[r²SCAN+rVV10] bare NiAl(110), reaction MoO2Cl2 → MoO2Cl* + Cl*, 0.92 nm² cell: QTAIM charge of the reacting Ni atom at the transition state = -2.00 e, QTAIM charge of the reacting Al atom at the transition state = 1.93 e, QTAIM charge of the reacting Mo atom at the transition state = 1.88 e, QTAIM charge of the reacting Cl atom at the transition state = -0.78 e